First-principles data

HSE06 on r2SCAN geometries predicts that an O atom (bonded to 2 Ga and 2 Zn at 1.82 to 2.39 Å) in amorphous Ga-Zn-O with Ga:Zn = 1:1 (quenched structure 1, no defects) (remark: such values missed their lab check; a learned potential made the glass) has an electric quadrupole coupling constant C_Q of the O-17 nucleus of -4.40 MHz.
PBE0-D3(BJ)//ωB97X-D3(BJ) gives the gas-phase dissociative ionization e⁻ + SnMe3(iPr) → SnMe2(iPr)⁺ + CH3 + 2 e⁻ (remark: not checked against measurements) a thermodynamic energy threshold E_thr at 0 K of 9.06 eV.